First-principles data

r2SCAN gives the point defect V_Pd[0] in PdCu4 [C2/m] (30-atom cell, Pd-rich) an energy of formation of 1.55 eV.
HSE06 gives the point defect V_Tl[0] in Fr2TlTaO4 [Imm2] (32-atom cell, from the pure elements) an energy of formation of 1.74 eV.
r2SCAN gives the point defect V_Se[0] (site 3 of 6) in HgZn5Se6 [P1] (24-atom cell, from the pure elements) an energy of formation of 1.72 eV.
r2SCAN gives a neutral Pd vacancy (site 5 of 7) in Pd13In3 [Amm2] (32-atom cell, Pd-rich) an energy of formation of 1.28 eV.
r2SCAN predicts that the point defect V_N[0] (next to 5 Nb and 1 Ti) in Ti3Nb3C2N4 [Pm] (24-atom cell, from the pure elements) (remark: doubtful: it includes the strain energy of another functional's geometry) has an energy of formation of 2.05 eV.
MS-PBEl predicts that a neutral Cd interstitial in CdSn2S3 [Imm2] (30-atom cell, from the pure elements) (remark: doubtful: it includes the strain energy of another functional's geometry) has an energy of formation of 1.27 eV.
PET-OMat-S (machine-learned potential) gives the point defect V_Hg[0] (site 2 of 6) in CdHg6Te7 [P1] (28-atom cell, from the pure elements) an energy of formation of 1.46 eV.
HSE06 gives the point defect V_Ni[0] in Ir3Ni [Pmmm] (32-atom cell, Ir-rich) (remark: doubtful: it includes the strain energy of another functional's geometry) an energy of formation of 1.87 eV.
PBEsol predicts that the point defect Y_i[0] in melilite-type Be2Y2SiO7 (48-atom cell, from the pure elements) has an energy of formation of 7.35 eV.
PET-MAD-S 1.6 (machine-learned potential) predicts that the point defect V_Be[0] in zincblende beryllium polonide (32-atom cell, Be-rich) has an energy of formation of 1.11 eV.
optB88-vdW gives the point defect V_Se[0] (site 2 of 3) in Ca4MgSe5 [R-3m] (40-atom cell, from the pure elements) (remark: doubtful: it includes the strain energy of another functional's geometry) an energy of formation of 4.87 eV.
SevenNet-l3i5+D3(BJ) (machine-learned potential) gives the point defect P_Cu[0] in Ca2Mg2CuP3 [P63/mmc] (48-atom cell, from the pure elements) an energy of formation of 1.08 eV.
PBEsol predicts that the point defect B_Pt[0] (3-fold site) in Pt9Cu3B5 [P-62m] (34-atom cell, from the pure elements) has an energy of formation of 2.71 eV.
PBEsol predicts that the point defect B_i[0] in Pt7Cu2 [P-31m] (27-atom cell, Pt-rich) has an energy of formation of -0.04 eV.
PBEsol predicts that the point defect V_Al[0] (site 3 of 4) in InGaAl2N4 [Pm] (32-atom cell, from the pure elements) (remark: doubtful: the cell, or its vacuum, may be too small for this result) has an energy of formation of 8.49 eV.
HSE06 gives the point defect V_N[0] in La2MnZnN [P4/mmm] (30-atom cell, from the pure elements) (remark: doubtful: it includes the strain energy of another functional's geometry) an energy of formation of 3.06 eV.
r2SCAN+D3(BJ) predicts that the point defect Ge_Sn[0] (site 2 of 3) in Sn3Ge2 [I-4m2] (30-atom cell, Sn-rich) (remark: doubtful: it includes the strain energy of another functional's geometry) has an energy of formation of 0.03 eV.
r2SCAN gives a neutral Rb vacancy (7-fold site) in RbMnO2 [P-1] (24-atom cell, from the pure elements) (remark: not the ground state) an energy of formation of 2.20 eV.
HSE06 gives the point defect V_Zn[0] in Sr3Pt4Zn4 [I-42m] (33-atom cell, from the pure elements) (remark: doubtful: it includes the strain energy of another functional's geometry) an energy of formation of 1.01 eV.
PET-MAD-S 1.6 (machine-learned potential) gives a neutral Mo-on-Ta antisite in TaMo2Se2Te4 [P3m1] (36-atom cell, from the pure elements) (remark: doubtful: it includes the strain energy of another functional's geometry) an energy of formation of 0.60 eV.
HSE06 gives the point defect S_Se[0] in Sc4SeS3 [Cmmm] (32-atom cell, from the pure elements) (remark: doubtful: it includes the strain energy of another functional's geometry) an energy of formation of -0.39 eV.
mBEEF gives the point defect V_Hf[0] in Hf2RuGe2 [P4/mbm] (30-atom cell, from the pure elements) (remark: doubtful: it includes the strain energy of another functional's geometry) an energy of formation of 3.04 eV.
rev-vdW-DF2 gives a neutral Se vacancy (site 1 of 3) in TaW3S5Se3 [P1] (24-atom cell, from the pure elements) (remark: doubtful: it includes the strain energy of another functional's geometry) an energy of formation of 3.14 eV.
PET-OMAD-S (machine-learned potential) gives the point defect Zn_Sb[0] (8-fold site) in SrZnSb2 [I4/mmm] (40-atom cell, from the pure elements) an energy of formation of 0.73 eV.
r2SCAN+SOC predicts that the point defect Se_Pb[0] in La5Pb3Se [P63/mcm] (36-atom cell, from the pure elements) (remark: doubtful: it includes the strain energy of another functional's geometry) has an energy of formation of -1.41 eV.
LDA gives the point defect V_Ni[0] (site 1 of 3) in PtNi5Al6 [Pmmm] (24-atom cell, from the pure elements) (remark: doubtful: it includes the strain energy of another functional's geometry) an energy of formation of 1.31 eV.
PBEsol predicts that the point defect Cu_In[0] in CuInTe2 (copper indium telluride) [R3m] (28-atom cell, from the pure elements) has an energy of formation of 0.35 eV.
PBEsol gives the point defect Ga_In[0] (site 3 of 4) in In9GaSn2 [P4/mmm] (24-atom cell, from the pure elements) an energy of formation of 0.11 eV.
PET-OMAD-S (machine-learned potential) gives the point defect H_i[0] in GaAl5Sb6 [R3] (48-atom cell, from the pure elements) an energy of formation of 1.01 eV.
PET-MAD-S 1.6 (machine-learned potential) gives a neutral Sn-on-Ag antisite in AgSnBi [F-43m] (24-atom cell, from the pure elements) an energy of formation of 0.55 eV.
optB88-vdW gives the point defect Sn_Hf[0] (site 1 of 2) in Hf2TaSnS8 [P3m1] (48-atom cell, from the pure elements) (remark: doubtful: it includes the strain energy of another functional's geometry) an energy of formation of 4.94 eV.
r2SCAN+D3(BJ) predicts that the point defect v_O[0] (3-fold site) in SrAlVO5 [C2/c] (32-atom cell, from the pure elements) has an energy of formation of 4.36 eV.